Simulation summary

monoclinic C₈H₄N₂S₂ (P2₁/c, #14), at a pressure of 2 GPa by SG4 (remark: doubtful) => electron effective mass 4.29 m_e
cubic Pt₃Li (Pm3̄m, #221), with the lattice vectors of ErPt₃ by GGA-PBEsol (remark: doubtful) => electronic DOS in a window of about ±0.2 eV centered on the Fermi energy 0.761 states/eV per atom, average electron speed at the Fermi level 4.110 10⁵ m/s
orthorhombic Au₅Mn (Pmmn, #59) by GGA-PBEsol => electronic DOS in a window of about ±0.4 eV centered on the Fermi energy 0.385 states/eV per atom, DOS spin polarization near E_F -29.20 %, largest local magnetic moment (spin contribution) 3.958 Bohr magnetons
tetragonal Ag₇Ru (I4/mmm, #139) by HISS => total magnetic moment per atom 0.00 Bohr magnetons per atom
ZrCoNi6 (P4/mmm) by PBEsol+DMFT => largest persistent d-electron local moment in the paramagnet 1.570 Bohr magnetons, maximum instantaneous local moment of a d shell 1.850 Bohr magnetons
orthorhombic Sn₄S₃Te (Amm2, #38), with the lattice vectors of Pb₄S₃Te by r2SCAN meta-GGA => average distance from each atom to its closest neighbor 2.819 angstrom, mean bond length between the Sn site and its 6 nearest neighbours 3.089 angstrom
monoclinic RhBa₄P (C2/m, #12) by HSE06 hybrid DFT => electronic DOS in a window of about ±0.2 eV centered on the Fermi energy 0.531 states/eV per atom
orthorhombic zirconium monogermanide (Pnma, #62) by rMS-RPBEl => electronic DOS in a window of about ±0.2 eV centered on the Fermi energy 0.238 states/eV per atom
CuRh2Se4 (Fd-3m), -2.25% biaxial strain in the (100) plane by GGA-PBEsol => volume per atom 18.9 Å^3/atom
rhombohedral Zr₃Y₅N₈ (R3̄m, #166) by PET-MAD-S 1.6 (machine-learned potential) => G_VRH 140.5 GPa, polycrystalline Young's modulus (Hill) 332.6 GPa, elastic stiffness constant C11 357.4 GPa, elastic stiffness constant C12 79.63 GPa, elastic stiffness constant C13 86.07 GPa, elastic stiffness constant C33 358.6 GPa
hexagonal chloroform (P6₃, #173), at a pressure of 3 GPa by rVV10 => volume per atom 16.9 Å^3/atom
orthorhombic Ni₂PdPtFe₄ (Cmmm, #65), at a pressure of 10 GPa by PBEsol+SOC => total magnetic moment per atom 1.57 Bohr magnetons per atom
rhombohedral potassium hexafluororuthenate(V) (R3̄, #148) by r2SCAN meta-GGA => volume per atom 14.3 Å^3/atom
orthorhombic PtIrW₂ (Pmmm, #47) by RPA@r²SCAN => ΔE_f -0.25 eV atom⁻¹
orthorhombic Al₅AgMoNb (Pmm2, #25) by GGA-PBEsol => volume per atom 15.5 Å^3/atom
orthorhombic HgLi₂GeS₂Se₂ (Fmm2, #42) by r2SCAN meta-GGA (remark: doubtful) => hole conductivity effective mass (directional harmonic mean) 1.083 m_e